{"formula": "Na2FeC5N6H4O3", "sg": "Pnnm", "case": "-1% biaxial strain in the (001) plane", "xc": "PET-MAD-S 1.6 (machine-learned potential)", "strain energy per atom [meV atom⁻¹]": 0.300, "mean in-plane stress (negative in compression) [GPa]": -0.378}